Calculated properties

| formula | theory | γ_int [J/m^2] |
|---|---|---|
| WSi2 on O-terminated diamond(111) | r²SCAN | -4.38 |